The neutral tantalum vacancy (site 4 of 5) in ordered Ta₇W₀.₅Mo₀.₅ [P4/mmm, no. 123] (32-atom cell) was studied in PBEsol, where its average DOS within approximately ±0.4 eV of the Fermi level equals 1.135 states/eV per atom.

Nb₅Co₅RuPt [Imm2, no. 44] was studied in PBEsol, where its average DOS within approximately ±0.4 eV of the Fermi level equals 1.034 states/eV per atom, its near-EF spin polarization equals 1.97 % and its largest atomic spin magnetic moment equals 0.475 μB.

Mg₆IrZn [I4/mmm, no. 139] was studied in HSE06, where its average DOS within approximately ±0.4 eV of the Fermi level equals 0.256 states/eV per atom.

Fe6GeSi [P4/mmm] was studied in r2SCAN, where its average DOS within approximately ±0.4 eV of the Fermi level equals 0.472 states/eV per atom, its near-EF spin polarization equals -6.71 % and its largest atomic spin magnetic moment equals 2.716 μB.

TiAg₈ [I4/mmm, no. 139] was studied in HSEsol (remark: doubtful: the run may have ended in a false, metastable or unconverged electronic or spin state), where its average DOS within approximately ±0.4 eV of the Fermi level equals 0.347 states/eV per atom, its near-EF spin polarization equals 12.21 % and its largest atomic spin magnetic moment equals 1.441 μB.

GdSnO [P4/nmm] was studied in r2SCAN (remark: doubtful), where its average DOS within approximately ±0.4 eV of the Fermi level equals 0.223 states/eV per atom.

Within r2SCAN+SOC, a molybdenum-on-niobium substitution (site 3 of 3) in Nb₃WV₂C₆ [Pm, no. 6] (1 in 6) is found to have an average DOS within approximately ±0.4 eV of the Fermi level of 0.428 states/eV per atom.

Within HSE06, an iron-on-chromium substitution (12-fold site) in Cr₂₃C₆ [Fm3̄m, no. 225] (1 in 23) is found to have an average DOS within approximately ±0.4 eV of the Fermi level of 0.432 states/eV per atom.

A manganese-on-cobalt substitution (next to 2 Co, 2 Fe, 6 Ni and 2 Pt) in FeCo₃PtNi₃ [P2/m, no. 10] (1 in 12) was studied in r2SCAN, where its average DOS within approximately ±0.4 eV of the Fermi level equals 0.799 states/eV per atom, its near-EF spin polarization equals -64.49 %, its total magnetic moment per cell equals 46.23 μB and its largest atomic spin magnetic moment equals 3.654 μB.

Y₅Ir₂ [P1̄, no. 2] was studied in HSE12, where its average DOS within approximately ±0.4 eV of the Fermi level equals 0.687 states/eV per atom.

Within MS1, BaMg6Ga4 [P-6m2] is found to have an average DOS within approximately ±0.4 eV of the Fermi level of 0.322 states/eV per atom.

Within r2SCAN-L, neutral interstitial hydrogen in La₃ScO [Pm3̄m, no. 221] (35-atom cell) is found to have an average DOS within approximately ±0.4 eV of the Fermi level of 1.013 states/eV per atom.

ordered W₁.₅Mo₁.₅Pt [P4mm, no. 99] was studied in rMS-RPBEl, where its average DOS within approximately ±0.4 eV of the Fermi level equals 0.788 states/eV per atom.

A cobalt-on-aluminum substitution (site 2 of 2) in D022 niobium trialuminide [I4/mmm, no. 139] (1 in 27) was studied in LDA, where its average DOS within approximately ±0.4 eV of the Fermi level equals 0.383 states/eV per atom, its near-EF spin polarization equals -13.35 % and its largest atomic spin magnetic moment equals 0.833 μB.

Within HSE12, Y2CuSe [R-3m] is found to have an average DOS within approximately ±0.4 eV of the Fermi level of 0.539 states/eV per atom.

Neutral interstitial carbon in Ti₂TaFe [P4/mmm, no. 123] (32-atom cell) was studied in r2SCAN+rVV10, where its average DOS within approximately ±0.4 eV of the Fermi level equals 0.688 states/eV per atom.